DFT results

| Formula | Case | Theory | Remark | Fermi contact coupling A_iso of ¹⁷O [MHz] | ¹⁷O hyperfine principal value (smallest in magnitude) [MHz] | Intermediate-magnitude principal value of the ¹⁷O hyperfine tensor [MHz] | Principal ¹⁷O HFCC (largest in magnitude) [MHz] |
|---|---|---|---|---|---|---|---|
| amorphous InGaZnO4 quenched at 3 K/ps | O atom (neighbours Ga at 1.85 Å (which has 3 O), Ga at 1.93 Å (4 O), Ga at 1.94 Å (4 O); 3.0 Å from the defect) at an O vacancy (charge +1; the missing O was bonded to 1 In and 2 Ga; nearest metals Ga at 1.8 Å, Ga at 2.0 Å, In at 2.5 Å, In at 3.2 Å and Ga at 3.7 Å) | LAK on r2SCAN geometries | not checked against measurements; a learned potential made the glass; this form is never the stable one in HSE06 | -41.1 | -31.2 | -31.6 | -60.6 |